DFT results

HSE06@PBE predicts that KLiH2O2 (Pm, #6) has a calculated E_g (direct) of 4.777 eV.